beta-Ga₂O₃, silicon replacing oxygen (SiO), threefold-coordinated O site with two tetrahedral Ga neighbors, neutral charge state, Si relaxed off-center, defect concentration 1×10²⁰ cm⁻³
functional: HSE06 (partly with r2SCAN force constants) + T-matrix and Boltzmann transport
remark: the same calculation in r2SCAN missed its lab check; the longest shear waves are probably too slow
mean phonon-defect scattering rate from the force-constant change alone (1 THz): 0.50 ns⁻¹

wurtzite ZnO in P63mc, Pb on Zn's site, neutral, 1e20 defects/cm³
functional: PBEsol (partly with r2SCAN force constants) + T-matrix and Boltzmann transport
remark: the same calculation in r2SCAN missed its lab check
mean phonon-defect scattering rate from the force-constant change alone (1.5 THz): 23 ns⁻¹
mean phonon-defect scattering rate from the force-constant change alone (2 THz): 130 ns⁻¹
mean phonon-defect scattering rate from the force-constant change alone (3 THz): 46 ns⁻¹
mean phonon-defect scattering rate from the force-constant change alone (4 THz): 35 ns⁻¹

ZnInGaO₄ in R3m, manganese replacing gallium (MnGa), ordered structure, neutral charge state, 4 unpaired electrons, defect concentration 1×10²⁰ cm⁻³
functional: r2SCAN + T-matrix and Boltzmann transport
remark: this method missed its lab check; leaves out scattering by the defect's spin or reorientation; the real, disordered material conducts heat much less well
mean phonon-defect scattering rate from the force-constant change alone (0.5 THz): 0.0029 ns⁻¹
mean phonon-defect scattering rate from the force-constant change alone (1 THz): 0.041 ns⁻¹
mean phonon-defect scattering rate from the force-constant change alone (1.5 THz): 0.22 ns⁻¹
mean phonon-defect scattering rate from the force-constant change alone (2 THz): 0.86 ns⁻¹
mean phonon-defect scattering rate from the force-constant change alone (3 THz): 16 ns⁻¹
mean phonon-defect scattering rate from the force-constant change alone (4 THz): 11 ns⁻¹

α-Al₂O₃, silicon interstitial (Siᵢ), q = +2, defect density 1×10²⁰ cm⁻³, without phonon-carrier scattering
functional: HSE06 (partly with r2SCAN force constants) + T-matrix and Boltzmann transport
remark: the same calculation in r2SCAN missed its lab check on dopants that give free carriers; the defect's scattering is probably a little low
mean phonon-defect scattering rate from the force-constant change alone (2 THz): 3.1 ns⁻¹
mean phonon-defect scattering rate from the force-constant change alone (3 THz): 18 ns⁻¹
mean phonon-defect scattering rate from the force-constant change alone (4 THz): 82 ns⁻¹
mean phonon-defect scattering rate from the force-constant change alone (6 THz): 380 ns⁻¹
mean phonon-defect scattering rate from the force-constant change alone (8 THz): 300 ns⁻¹
mean phonon-defect scattering rate from the force-constant change alone (12 THz): 280 ns⁻¹

4H-SiC, calcium replacing carbon (CaC), 4H polytype, hexagonal C site, charge state +2, Ca relaxed off-center, free-carrier scattering neglected, defect concentration 1×10²⁰ cm⁻³
functional: PBEsol (partly with r2SCAN force constants) + T-matrix and Boltzmann transport
remark: the same calculation in r2SCAN missed its lab check on dopants that give free carriers; the defect's scattering is probably a little low; rough, as its electronic state depends on the k-points
mean phonon-defect scattering rate from the force-constant change alone (2 THz): 0.99 ns⁻¹
mean phonon-defect scattering rate from the force-constant change alone (3 THz): 9.0 ns⁻¹
mean phonon-defect scattering rate from the force-constant change alone (4 THz): 130 ns⁻¹
mean phonon-defect scattering rate from the force-constant change alone (6 THz): 170 ns⁻¹
mean phonon-defect scattering rate from the force-constant change alone (8 THz): 180 ns⁻¹
mean phonon-defect scattering rate from the force-constant change alone (12 THz): 160 ns⁻¹

cassiterite (SnO₂), selenium replacing oxygen (SeO), charge state 0, optimized geometry with off-center Se, 1E20 defects/cc
functional: HSE06 (partly with r2SCAN force constants) + T-matrix and Boltzmann transport
remark: the same calculation in r2SCAN missed its lab check
mean phonon-defect scattering rate from the force-constant change alone (1.5 THz): 1.3 ns⁻¹
mean phonon-defect scattering rate from the force-constant change alone (2 THz): 5.7 ns⁻¹
mean phonon-defect scattering rate from the force-constant change alone (3 THz): 81 ns⁻¹
mean phonon-defect scattering rate from the force-constant change alone (4 THz): 70 ns⁻¹
mean phonon-defect scattering rate from the force-constant change alone (6 THz): 75 ns⁻¹
mean phonon-defect scattering rate from the force-constant change alone (8 THz): 110 ns⁻¹

zinc blende ZnSe, hydrogen replacing selenium (HSe), off-centre H configuration, q = +1, n_def = 1 × 10^20 cm^-3, phonon–electron scattering omitted
functional: r2SCAN + T-matrix and Boltzmann transport
remark: this method missed its lab check on dopants that give free carriers; the defect's scattering is probably a little low
mean phonon-defect scattering rate from the force-constant change alone (0.5 THz): 0.29 ns⁻¹
mean phonon-defect scattering rate from the force-constant change alone (1 THz): 11 ns⁻¹
mean phonon-defect scattering rate from the force-constant change alone (1.5 THz): 100 ns⁻¹
mean phonon-defect scattering rate from the force-constant change alone (2 THz): 67 ns⁻¹
mean phonon-defect scattering rate from the force-constant change alone (3 THz): 63 ns⁻¹